First-principles data

Task: estimate the r2SCAN result for O interstitial in amorphous Ga-Zn-O (Ga:Zn = 5:1) (site optimized at q = 0 to a peroxide unit, with Ga neighbors 2.06 and 2.07 Å from one O and 1.93 and 2.06 Å from the other) (remark: a learned potential made the glass; not checked against measurements, and a related check on crystals missed; a single hole may be bound too weakly; one site in one model).
Answer: correlation energy U including structural relaxation -0.71 eV

Q: What does DD-PBE0 give for O interstitial in amorphous Ga-Zn-O (Ga:Zn = 1:2) (site relaxing to an O–O peroxide dimer in the 0 charge state, with neighbors Ga at 1.90 Å and Zn at 2.08 Å on one end, two Zn at 1.92 and 1.98 Å on the other) (remark: a learned potential made the glass; not checked against measurements, and a related check on crystals missed; a single hole may be bound too weakly; one site in one model; a lower form of another sort isn't counted)?
A: The correlation energy U including structural relaxation is -1.17 eV.

Task: estimate the HISS result for O interstitial in amorphous In-Zn-O (In:Zn = 1:5) (at a site where it rests at charge 0 as a peroxide ion, with O bonded to Zn at 1.99 Å, In at 2.21 Å, and O bonded to Zn at 2.03 Å, In at 2.20 Å, In at 2.47 Å) (remark: a learned potential made the glass; not checked against measurements, and a related check on crystals missed; a single hole may be bound too weakly; one site in one model; includes a lasting rearrangement of the glass).
Answer: correlation energy U including structural relaxation -1.40 eV

Task: estimate the DD-PBE0 result for interstitial O in amorphous Ga-Zn oxide (Ga:Zn = 2:1) (at a site where it rests at charge 0 as a peroxide ion, with O bonded to Ga at 1.94 Å, Ga at 1.96 Å, and O bonded to Ga at 1.89 Å, Zn at 2.33 Å) (remark: a learned potential made the glass; not checked against measurements, and a related check on crystals missed; a single hole may be bound too weakly; one site in one model).
Answer: correlation energy U including structural relaxation -0.03 eV

Task: estimate the HSE06 result for an N DB with two Si back bonds and one Ga back bond near the Si3N4/GaN interfaces on the polar faces (amorphous Si3N4 on GaN(0001) (Ga face), interface no. 1, 1.1 Å from the interface into the Si3N4) (remark: one site in one model; this method missed its lab check).
Answer: U_eff (q = 0) 0.25 eV

Q: What does HSE06 (relaxed in HSE06) give for an interstitial O2 molecule in amorphous Ga-Zn oxide (Ga:Zn = 1:1) (at a site beside a void where it rests at charge 0 as a triplet O2 molecule, with O bonded to no metal, and O bonded to no metal) (remark: a learned potential made the glass; not checked against measurements, and a related check on crystals missed; one site in one model)?
A: The correlation energy U including structural relaxation is 0.16 eV.

Task: estimate the HISS result for interstitial H near the interface of HfO2/SiO2 on Si(110) (2.7 Å into the amorphous SiO2 from interface 4, the lower (110) face of Si against SiO2, bonded to 1 O at charge +1, bonded to 1 H at charge -1) (remark: one site in one model; the defect moves or rebonds away from this site; its depth differs with its charge; the same calculation in HSE06 missed its lab check).
Answer: U_eff (q = 0) 0.07 eV

Q: What does HISS give for missing O atom near the interface of amorphous HfO2 with amorphous InGa3Zn2O8 (interface 1, depth 4.1 Å into a-InGa3Zn2O8, CN(Ga) = 1, CN(In) = 2) (remark: one site in one model; a nearby site is lower; a lower structure may be missing; the same calculation in HSE06 missed its lab check)?
A: The U_eff (q = +1) is -0.46 eV.

Q: What does HSE06 give for nitrogen incorporated in place of oxygen in a low-density amorphous InGaZnO4 network (mass density 5.24 g/cm³) (where the host O had one 2.00 Å bond to Zn and two bonds to In of 2.04 and 2.05 Å) (remark: a learned potential made the glass; not checked against measurements, and a related check on crystals missed; a single hole may be bound too weakly; one site in one model)?
A: The correlation energy U including structural relaxation is -0.26 eV.

Q: What does HISS give for N on O's site in amorphous In-Ga-Zn oxide (In:Ga:Zn = 2:3:1) (at an O site originally bonded to Ga at 1.86 Å, In at 2.05 Å, Ga at 2.23 Å) (remark: a learned potential made the glass; not checked against measurements, and a related check on crystals missed; a single hole may be bound too weakly; one site in one model; may include the glass's own relaxation)?
A: The correlation energy U including structural relaxation is -0.34 eV.

Task: estimate the HSE06 (relaxed in HSE06) result for O interstitial in amorphous In-Ga-O (In:Ga = 3:1) (site whose q = 0 relaxed structure is a peroxide, cation distances 2.11 Å (In) and 2.13 Å (In) for one O, 2.12 Å (In) and 2.14 Å (Ga) for the other) (remark: a learned potential made the glass; not checked against measurements, and a related check on crystals missed; one site in one model; includes a lasting rearrangement of the glass).
Answer: correlation energy U including structural relaxation -1.08 eV

Q: What does HISS give for interstitial O2 in amorphous In-Ga-O (In:Ga = 1:1) (at a site beside a void where it rests at charge 0 as a triplet O2 molecule, with O bonded to In at 2.43 Å, and O bonded to In at 2.42 Å) (remark: a learned potential made the glass; not checked against measurements, and a related check on crystals missed; one site in one model)?
A: The correlation energy U including structural relaxation is 0.90 eV.

Q: What does r2SCAN give for interstitial H near the interface of Hf0.5Zr0.5O2/SiO2 on Si(001) (1.0 Å into the Si from interface 1, the upper (001) face of Si against SiO2, bonded to 2 Si at charge +1, bonded to 1 Si at charge -1) (remark: one site in one model; a lower state of another sort isn't counted; not converged with the cell's size; its depth differs with its charge; the same calculation in HSE06 missed its lab check)?
A: The U_eff (q = 0) is -0.68 eV.

Task: estimate the HSE06 result for an O vacancy near the interface of Al2O3 on GaN(0001) (1.1 Å into the amorphous Al2O3 from interface 2, the N face, (000-1), of GaN against Al2O3, at a site bonded to 3 Al) (remark: one site in one model; a nearby site is lower; a lower state of another sort isn't counted; the defect moves or rebonds away from this site; a lower structure may be missing; this method missed its lab check).
Answer: U_eff (q = +1) 0.20 eV

Q: What does HSE06 (relaxed in HSE06) give for substitutional N at the O site in a-InGaZnO with In:Ga:Zn = 5:1:6 (O site originally coordinated by three Zn at 1.94, 1.97 and 2.03 Å and one In at 2.10 Å) (remark: a learned potential made the glass; not checked against measurements, and a related check on crystals missed; one site in one model)?
A: The correlation energy U including structural relaxation is 0.00 eV.

Q: What does HSE06 give for a regular Si atom (as a self-trapping site) near the interface of monoclinic HfO2(001) on amorphous SiO2 (0.6 Å into the amorphous SiO2 from interface 1, at a site bonded to 4 O) (remark: one site in one model; the carrier is trapped on other atoms nearby; this method missed its lab check)?
A: The U_eff (q = +1) is -0.35 eV and the U_eff (q = 0) is 4.71 eV.

Task: estimate the HSE06 result for a near-interface C dangling bond with three Si back-bonds at SiO2 on both polar faces of 4H-SiC, in model 4 (interface 2 (SiO2 on the carbon face, (000-1), of 4H-SiC), 0.9 Å into the 4H-SiC) (remark: one site in one model; this method failed its lab check).
Answer: U_eff (q = 0) 1.89 eV

Task: estimate the r2SCAN result for an O vacancy near the interface of Si2N2O on Si(001) (1.8 Å into the amorphous Si2N2O from interface 2, at a site bonded to 2 Si) (remark: one site in one model; a lower state of another sort isn't counted; the same calculation in HSE06 missed its lab check).
Answer: U_eff (q = +1) 0.71 eV

Task: estimate the HSE06 (relaxed in HSE06) result for an O-O dimer formed by self-trapped holes (peroxide, defect charge +2) in an amorphous oxide with cation ratio In:Ga:Zn = 10:1:1 (within a few Å of an O site at the valence band maximum, originally coordinated to one Ga (1.89 Å) and three In (2.10, 2.25, 2.38 Å)) (remark: a learned potential made the glass; not checked against measurements, and a related check on crystals missed; one site in one model; includes a lasting rearrangement of the glass).
Answer: correlation energy U including structural relaxation -0.72 eV

Task: estimate the TASK result for Si dangling-bond defect backed by Ge, O and Si, one each, near the interface of HfO2/SiO2 on Si0.5Ge0.5(001) strained to Si (in Si0.5Ge0.5, 0.4 Å from interface 4 (lower (001) face of Si0.5Ge0.5, against SiO2)) (remark: one site in one model; the same calculation in HSE06 failed its lab check on Si and SiC).
Answer: U_eff (q = 0) 0.85 eV

Task: estimate the HSE06 result for substitutional N at the O site in a-InGaZnO with In:Ga:Zn = 2:1:2 (first shell of the O site before the defect is introduced: Zn at 1.96 Å, In at 2.10, 2.18 and 2.33 Å) (remark: a learned potential made the glass; not checked against measurements, and a related check on crystals missed; a single hole may be bound too weakly; one site in one model; may include the glass's own relaxation; includes a lasting rearrangement of the glass).
Answer: correlation energy U including structural relaxation -0.43 eV

Q: What does r2SCAN give for an interstitial O2 molecule in amorphous In-Zn oxide (In:Zn = 5:1) (at a site beside a void where it rests at charge 0 as a triplet O2 molecule, with O bonded to no metal, and O bonded to no metal) (remark: a learned potential made the glass; not checked against measurements, and a related check on crystals missed; one site in one model; includes a lasting rearrangement of the glass)?
A: The correlation energy U including structural relaxation is 0.22 eV.

Task: estimate the DD-PBE0 result for a self-trapped hole center in a-In2O3 (peroxide configuration, q = +2) (localized within a few Å of an O site at the valence band maximum, originally coordinated by three In at 2.03, 2.07 and 2.07 Å) (remark: a learned potential made the glass; not checked against measurements, and a related check on crystals missed; a single hole may be bound too weakly; one site in one model).
Answer: correlation energy U including structural relaxation -0.90 eV

Task: estimate the DD-PBE0 result for N on O's site in amorphous In-Ga-Zn oxide (In:Ga:Zn = 4:1:1) (at an O site originally bonded to In at 2.04 Å, In at 2.09 Å, In at 2.12 Å) (remark: a learned potential made the glass; not checked against measurements, and a related check on crystals missed; a single hole may be bound too weakly; one site in one model).
Answer: correlation energy U including structural relaxation 0.52 eV

Task: estimate the TASK result for interstitial O near the interface of amorphous Al2O3 on amorphous InGa3Zn2O8 (1.2 Å into the amorphous Al2O3 from interface 2, bonded to 1 Ga + 1 O + 1 Zn at charge +2, bonded to 2 Al + 1 Zn at charge -2) (remark: one site in one model; includes a wider rearrangement of the stack; not converged with the cell's size; the same calculation in HSE06 missed its lab check).
Answer: U_eff (q = -1) -0.10 eV

Task: estimate the HSE06 result for a-In-Ga-Zn-O (In:Ga:Zn = 1:1:2) containing an O_i defect (where the defect of charge 0 is a peroxide species, first O coordinated to Ga at 1.93 Å and In at 2.19 Å, second to In at 2.07 Å and Zn at 2.20 Å) (remark: a learned potential made the glass; not checked against measurements, and a related check on crystals missed; a single hole may be bound too weakly; one site in one model).
Answer: correlation energy U including structural relaxation -0.49 eV

Q: What does HSE06 give for amorphous Ga2O3 with one O atom replaced by N (Ga–O bond distances of 1.81, 1.87 and 1.92 Å at this oxygen site before the defect is introduced) (remark: a learned potential made the glass; not checked against measurements, and a related check on crystals missed; a single hole may be bound too weakly; one site in one model)?
A: The correlation energy U including structural relaxation is -0.10 eV.

Q: What does HSE06 give for substitutional N at the O site in a-InGaZnO with In:Ga:Zn = 2:1:3 (3-fold O site, pre-defect distances 1.88/1.92 Å to Zn and 2.04 Å to In) (remark: a learned potential made the glass; not checked against measurements, and a related check on crystals missed; a single hole may be bound too weakly; one site in one model; includes a lasting rearrangement of the glass)?
A: The correlation energy U including structural relaxation is -0.33 eV.

Q: What does r2SCAN give for a near-interface H interstitial at coherently strained Al0.25Ga0.75N on GaN(0001) (5.3 Å inside GaN from interface 1, where its (0001) Ga face meets Al0.25Ga0.75N, bonds to 1 N in charge state +1 and to 3 Ga in charge state -1) (remark: one site in one model; the same calculation in HSE06 missed its lab check)?
A: The U_eff (q = 0) is -1.54 eV.

Task: estimate the HISS result for missing O atom near the interface of amorphous ZrO2 with amorphous Al2O3 (5.7 Å from interface 1 in a-ZrO2, coordinated by 3 Zr) (remark: one site in one model; a lower structure may be missing; the same calculation in HSE06 missed its lab check).
Answer: U_eff (q = +1) 0.38 eV

Task: estimate the r2SCAN result for Si3N4/Si(001) interface with a nearby nitrogen vacancy (3.2 Å from interface 1 in a-Si3N4, coordinated by 3 Si) (remark: one site in one model; the defect moves or rebonds away from this site; the same calculation in HSE06 missed its lab check).
Answer: U_eff (q = 0) -0.09 eV

Q: What does HISS give for interstitial O2 in an amorphous In–Ga–Zn oxide with atomic ratio In:Ga:Zn = 3:2:1 (at a site next to a void, relaxing in charge state 0 to triplet O2 with one O–In bond of 2.50 Å and the other O not bonded to any metal) (remark: a learned potential made the glass; not checked against measurements, and a related check on crystals missed; one site in one model)?
A: The correlation energy U including structural relaxation is 0.68 eV.